DFT results

one-shot HSE06 on r2SCAN+rVV10 orbitals and geometries predicts that an unsupported 6-cation-layer Hf0.5Zr0.5O2 (111) slab cleaved from the monoclinic P21/c phase (Hf and Zr on alternating cation planes, unpassivated surfaces, 1 Sr_Hf and 1 V_O per 49 Å² supercell, dopants in the first (outermost) cation layer) (remark: the same calculation in r2SCAN+rVV10 missed its lab check) has a segregation energy from the film's middle (negative if favorable) of -2.111 eV per Sr.